Simulation summary

cubic Hf3TiRh4Sb4 [P-43m]; DFT-PBEsol (remark: doubtful); static εr: 23.3
tetragonal LuScV2O8 [I-4m2]; DFT-PBEsol; static εr: 15.8
rhombohedral CdBe6S7 [R3m]; DFT (r2SCAN); static εr: 7.7
tetragonal MgSe [P42/mnm], under biaxial strain of -0.8% in the (100) plane; DFT (r2SCAN); static εr: 6.5